Task: estimate the rev-vdW-DF2 result for the reaction AlH3(N(CH3)3)* → AlH2(N(CH3)3)* + H* on Mo(110) precovered with 2.3 acac per nm² (1.75 nm² cell, acac: acetylacetonate) (remark: this method missed its lab check on clean surfaces' barriers; the layer has a lower arrangement that the search missed).
Answer: energy of the transition state relative to the gas-phase reactant -2.85 eV

Q: What does RPBE//rev-vdW-DF2 give for the bond scission step CoH(PF3)4* → Co(PF3)4* + H* on the Co/Si-terminated (100) facet of CoSi at an initial coverage of 5.1 P* per nm² (surface cell area 1.56 nm²)?
A: The energy of the transition state relative to the gas-phase reactant is 1.90 eV.

Q: What does optB88-vdW//rev-vdW-DF2 give for CH3CH2OH* → CH2CH2OH* + H* on Ru(0001) precovered with 5.9 Cl/nm² (surface cell area 1.02 nm²) (remark: the same calculation in rev-vdW-DF2 missed its lab check on clean surfaces' barriers; the barrier may be too high, as the path starts above the reactants' lowest state; any barrier to entering the layer is left out)?
A: The energy of the transition state relative to the gas-phase reactant is -0.20 eV.

Task: estimate the RPBE//rev-vdW-DF2 result for the dissociation of adsorbed SiH4 into adsorbed SiH3 and H on Br-covered, Si-terminated tetragonal MoSi2(112) (6.5 Br nm⁻²) (surface cell area 1.24 nm²) (remark: the layer has a lower arrangement that the search missed; the surface itself rearranges; the layer rearranges into a higher form than its reference, and a lower one may exist).
Answer: energy of the transition state relative to the gas-phase reactant 1.37 eV and energy of the transition state less that on the clean surface, both relative to the gas 0.67 eV

Q: What does RPBE//rev-vdW-DF2 give for the dissociation of NbCl5* into NbCl4* and Cl* on the Si-terminated NbSi2(10-12) surface precovered with 13.7 Si atoms/nm² (surface cell area 1.53 nm²) (remark: the layer has a lower arrangement that the search missed; the surface itself rearranges)?
A: The energy of the transition state relative to the gas-phase reactant is -0.28 eV and the energy of the transition state less that on the clean surface, both relative to the gas is 0.24 eV.

Task: estimate the rev-vdW-DF2 result for the reaction Rh(acac)(cod)* → Rh(cyclo[CH2CH2CHCHCH2CHCHCH])(acac)* + H* on Rh(111) precovered with 11.4 Al per nm² (1.57 nm² cell, acac: acetylacetonate, cod: 1,5-cyclooctadiene) (remark: this method missed its lab check on clean surfaces' barriers; the layer has a lower arrangement that the search missed; the search may have missed a lower arrangement of the layer).
Answer: energy of the transition state relative to the gas-phase reactant -2.73 eV

Task: estimate the rev-vdW-DF2 result for the reaction Ni(dmap)2* → Ni(CH3N(CH3)CH2C(CH3)O)(dmap)* + H* on Ni/Si-terminated NiSi(111) precovered with 3.9 I per nm² (1.54 nm² cell, dmap: 1-dimethylamino-2-propoxide) (remark: this method missed its lab check on clean surfaces' barriers; the saddle has no imaginary mode on a rigid slab; any barrier to entering the layer is left out).
Answer: energy of the transition state relative to the gas-phase reactant -1.66 eV

Task: estimate the rev-vdW-DF2 result for the reaction AlH3(N(CH3)3)* → AlH3* + N(CH3)3* on Al-terminated γ-TiAl(110) precovered with 8.8 CH3 per nm² (surface cell area 1.37 nm²) (remark: this method missed its lab check on clean surfaces' barriers; the surface itself rearranges; counts from the reactant's rearranged layer; the search may have missed a lower arrangement of the layer; may include a further rebuilding of the surface; the layer is metastable; only an estimate, as no saddle converged).
Answer: energy of the transition state relative to the gas-phase reactant -0.80 eV and energy of the transition state less that on the clean surface, both relative to the gas 0.08 eV